{"formula": "orthorhombic Co5Ga3", "sg": "Cmmm, #65", "case": "neutral gallium monovacancy (VGa) (14-fold site), 32-atom supercell", "xc": "r2SCAN meta-GGA", "density of states within about 0.4 eV of the Fermi level [states/eV per atom]": 0.641, "spin polarisation near the Fermi level [%]": -40.96, "net spin moment of the cell [μB]": 25.73, "largest spin moment on one atom [μB]": 2.164}
{"formula": "tetragonal Al6Co2Ni3Rh", "sg": "P4mm, #99", "case": "rhodium-site iridium (IrRh), site fraction 1/4", "xc": "r2SCAN meta-GGA", "remark": "doubtful", "net spin moment of the cell [μB]": 4.848}
{"formula": "BaAgCuSb2", "case": "(100) film, about 7 Å thick (on the ordered crystal's own axes), with Au for the outermost Cu", "xc": "HISS", "theoretical band gap [eV]": 0.0}
{"formula": "trigonal CaIrSn", "sg": "P31m, #157", "xc": "HSE06 hybrid DFT", "density of states within about 0.4 eV of the Fermi level [states/eV per atom]": 0.363}